Calculations on Si-Ge bond breaking by HF(aq) in SiGe modeled as a Si(GeH3)(OH)2-GeH3 cluster (4 extra explicit H2O, [etchant] = 1 M, associative pathway) with PBE0-D3(BJ)/SMD//B3LYP-D4 (remark: this method missed its lab check; in ωB97M-V/SMD it lies below a neighboring minimum, so is no barrier from that side) yield a ΔG(separated reactants → H-transfer TS3) at 25 °C of 33.0 kJ/mol.

With LDA, we obtain for polar orthorhombic (Pca21) Hf0.5Zr0.5O2 with Sr on 3.12% of the cation sites and compensating vacancies on 1.56% of the O sites (clamped to the polar phase's (001) plane at -2% biaxial strain, in its own lowest orientation, one quasi-random Zr16Hf15SrO63 cell) (remark: not checked against measurements) a smallest pseudocubic lattice constant of 4.903 Å, an intermediate axis length of the pseudocubic unit cell of 5.103 Å and a long-axis lattice parameter of the pseudocubic cell of 5.229 Å.

Calculations on an ordinary near-interfacial Ge-Ge bond in atomistic model 2 of GeO2 on a Ge(001) substrate (0.0 Å into the Ge from interface 1, total charge +1, reaction: Ge-H-Ge → Ge-Ge + H on a nearby anion) with r²SCAN (remark: one path at one site in one model; not checked against measurements) yield an activation energy of the forward reaction of 1.30 eV.

With PBEsol on r²SCAN+rVV10 geometries, we obtain for an unsupported (211) nanosheet comprising 5 cationic layers of antipolar Pbca-ZrO2 (-3% biaxially strained bare slab, indexed to a 10.1 × 5.3 × 5.1 Å cell) (remark: not checked against measurements) a surface energy γ (mean of both faces, relative to the equally strained crystal) of 1.01 J/m^2, an excess energy over the strain-free bulk monoclinic polymorph (P21/c) of 378.1 meV per cation, a parent-crystal energy at the film's strain, referenced to the bulk monoclinic P21/c phase at zero strain of 106.9 meV per cation and a magnitude of the vacuum-level offset between the two faces of 0.00 eV.

With HSE06, we obtain for defect complex of an oxygen vacancy and an added nitrogen atom near the a-SiO2/a-InGaZnO4 heterointerface (at a depth of 3.1 Å in amorphous InGaZnO4 from interface 2) (remark: one site in one model; a metastable level; the glass itself may hold the carrier; the passivant doesn't stay bonded at the defect; the defect moves or rebonds away from this site; includes a wider rearrangement of the stack; an unsure charge correction; its depth differs with its charge; this method missed its lab check) a +5/+4 CTL referenced to the VBM of amorphous InGaZnO4 of 2.31 eV.

With optB86b-vdW on r²SCAN geometries, we obtain for Ga migration by the vacancy mechanism in Al (space group Fm-3m) (on Al's site, paired with a vacancy of Al) (remark: the same calculation in r2SCAN missed its lab check on differences between solutes) an activation energy for diffusion including vacancy formation, thermal equilibrium vacancies of 1.02 eV and an activation energy of diffusion at a fixed vacancy concentration of 0.50 eV.

With r²SCAN+rVV10, we obtain for one Ta atom on suspended single-layer 1H-MoTe2 with one O substituting for Te on the upper side (remark: this method missed its lab check) a binding energy at the most stable site, relative to the free atom (positive = bound) of 6.92 eV, an energy at the most stable site relative to bulk Ta of 1.38 eV and an energy at the most stable site relative to an adatom on the pristine sheet of -4.48 eV.

With PBEsol on HSE06 geometries, we obtain for the Nb-vacancy pair (Nb_Hf–V_O) in m-HfO2 (charge -1, spin 1, on the O site with 4 Hf at a mean 2.20 Å, about C1 symmetry, nucleus: O with 3 Hf at 2.04 to 2.13 Å, 3.52 Å from the atom with the most spin) (remark: the sign means little, as η is near 1) a CQ(¹⁷O) of 0.60 MHz.

Calculations on the gas-phase oxidative addition WCp2 + GeH4 → WH(GeH3)Cp2 with transition-state theory with Eckart tunneling on PW6B95-D3(BJ)//ωB97X-D3(BJ) (remark: the same calculation in ωB97M-V missed its lab check on rates; spin-contaminated; needs a change of spin, so may be far slower; another path, which needs no crossing of spins, may set the rate; may be far slower at low pressure; strong spin-orbit coupling is left out) yield a log10 of the high-pressure-limit rate constant (cm³ molecule⁻¹ s⁻¹) for the singlet pathway at 100 °C of -15.4, a log10 of the high-pressure-limit rate constant (cm³ molecule⁻¹ s⁻¹) for the singlet pathway at 200 °C of -14.8, a log10 of the high-pressure-limit rate constant (cm³ molecule⁻¹ s⁻¹) for the singlet pathway at 300 °C of -14.4 and a log10 of the high-pressure-limit rate constant (cm³ molecule⁻¹ s⁻¹) for the singlet pathway at 400 °C of -14.1.

With rev-vdW-DF2, we obtain for the decomposition of *Ru(CO)5 to *Ru(CO)4 and *CO on NH-modified Ru(0001) (NH coverage 7.5 nm⁻²) (A = 1.59 nm²) (remark: this method missed its lab check on clean surfaces' barriers; a ligand is bound by another atom than usual; an adsorbed state may be short-lived; it may split as it lands; the layer has a lower arrangement that the search missed) an energy barrier for the surface reaction from the adsorbed initial state of 0.08 eV.

Calculations on amorphous Cu50Zr50 with one Cu atom replaced by Mg (averaged over sites) with RPBE on r²SCAN geometries (remark: not checked against measurements; a learned potential made the glass; only 1 site gave a value; sites were chosen for an easy hop of the host's atom) yield a solute–vacancy binding energy for an adjacent Cu vacancy (positive = attraction) of 0.43 eV.

With r²SCAN+rVV10 on r²SCAN geometries, we obtain for an added Ni atom in a-Ta2O5 (charge state 0, averaged over cells) (remark: not checked against measurements; a learned potential made the glass) a migration barrier over 10 Å from the lowest-energy site of 1.13 eV.